Computed values

| formula | symmetry | case | theory | remark | axial hyperfine parameter b of ⁹¹Zr (defined by A∥ = a + 2b) [MHz] |
|---|---|---|---|---|---|
| ordered Hf<sub>0.5</sub>Zr<sub>0.5</sub>O<sub>2</sub> | Pc, monoclinic | titanium–yttrium defect pair (Ti<sub>Hf</sub>–Y<sub>Hf</sub>), polar orthorhombic phase, Hf and Zr in alternate (001) planes, charge 0, spin 1/2, about C1 symmetry, nucleus: Zr with 7 O at 2.03 to 2.29 Å, 2.27 Å from the atom with the most spin | PBEsol on HSE06 geometries | hardly checked against measurements for such a metal; a lower, rearranged state exists; the isotropic part lacks core polarization | -0.60 |
| baddeleyite (zirconium dioxide) | - | gallium–nitrogen defect pair (Ga<sub>Zr</sub>–N<sub>O</sub>), charge -1, spin 1/2, on the O site with 3 Zr at a mean 2.09 Å, about C1 symmetry, nucleus: Zr with 6 O at 2.05 to 2.30 Å and 1 N at 2.21 Å, 2.21 Å from the atom with the most spin | PBEsol on HSE06 geometries | this charge is never the stable one; the isotropic part lacks core polarization | 0.44 |
| zircon (ZrSiO<sub>4</sub>) | - | fluorine–phosphorus defect pair (F<sub>O</sub>–P<sub>Si</sub>), charge -1, spin 1/2, about C1 symmetry, nucleus: Zr with 1 F at 2.10 Å and 7 O at 2.17 to 2.33 Å, 3.47 Å from the atom with the most spin | DD-PBE0 on HSE06 geometries | hardly checked against measurements for such a metal; this charge is never the stable one; the orbital term is left out, and may be large; the isotropic part lacks core polarization | -8.70 |